| Formula | Space group | System | Theory | Remark | Result |
|---|---|---|---|---|---|
| fcc Sn | - | H$_{i}$[0] defect, 27-atom simulation cell | LDA | - | density of states within about 0.4 eV of the Fermi level 0.549 states/eV per atom |
| Bi3Se4 | R-3m | P substituting for Se (6-fold site), 25% P | revTPSS | - | density of states within about 0.4 eV of the Fermi level 0.031 states/eV per atom |
| Pd$_3$Pt$_5$ | P2/m, no. 10 | - | TPSS | doubtful | density of states within about 0.4 eV of the Fermi level 1.467 states/eV per atom |
| SnSi4CGe4 | Cm | neutral Si-on-Ge antisite (site 2 of 4), 30-atom cell | PBE | - | density of states within about 0.4 eV of the Fermi level 0.108 states/eV per atom |
| HfSi$_4$Ta$_2$Zr | Pmm2, no. 25 | Hf$_{Ta}$[0] defect (site 1 of 2), 32-atom simulation cell | LDA | - | density of states within about 0.4 eV of the Fermi level 0.488 states/eV per atom |
| Ge$_3$V | Pm$\bar{3}$n, no. 223 | Si$_{Ge}$ defect, substitution level 1/24 | PBE | - | density of states within about 0.4 eV of the Fermi level 0.632 states/eV per atom; spin polarisation near the Fermi level -11.59 %; net spin moment of the cell 13.14 μB; largest spin moment on one atom 1.473 μB |
| AlSiSr | P$\bar{6}$m2, no. 187 | Sb$_{Si}$ defect, substitution level 1/8 | PBE | - | density of states within about 0.4 eV of the Fermi level 0.392 states/eV per atom |
| Cu$_3$Ni$_3$Sb$_2$ | P$\bar{4}$m2, no. 115 | Bi$_{Sb}$ defect (next to 8 Cu and 4 Ni), substitution level 1/8 | LDA | - | density of states within about 0.4 eV of the Fermi level 0.547 states/eV per atom |